OFR2 gives Cu2CdSnSe2Te2 (Fmm2) a calculated band gap of 0.00 eV.